DFT results

compound	symmetry	theory	remark	formation energy from the elements [eV atom⁻¹]
Fe3Pt2Pd3	#115	GGA-PBE	-	-0.1
CuInO2	P4mm	GGA-PBE	-	-0.7
La2YLuO6	Pm	revPBE	-	-3.4
BiSbSeTe2	Imm2	rev-vdW-DF2	-	-0.1
Hf6Co7Ga8Al8	#225	GGA-PBE	-	-0.4
CoCu	#129	SCAN	doubtful: it includes the strain energy of another functional's geometry	0.1
TaReS2Se2	#187	revTPSS	doubtful: it includes the strain energy of another functional's geometry	-0.5
CuSbPCl	#156	MACE-MPA-0+D3(BJ) (machine-learned potential)	-	-0.2
Hg3PO4Cl	#198	DFT-LDA	doubtful: it includes the strain energy of another functional's geometry	-1.4
Ge5SnN8	#6	PET-OMat-S (machine-learned potential)	-	0.0
BiVO4	#65	GGA-PBE	-	-1.6
WFe	#65	PET-OMat-S (machine-learned potential)	-	0.2
PdReS2Se2	P3m1	PET-OMat-S (machine-learned potential)	doubtful: it includes the strain energy of another functional's geometry	-0.1
SbAlN2	Cm	MS2	doubtful: it includes the strain energy of another functional's geometry	-0.4
CoNbO2F2	#15	PBE+U	-	-2.5
LuPtCd2	#123	PET-OMat-S (machine-learned potential)	-	-0.5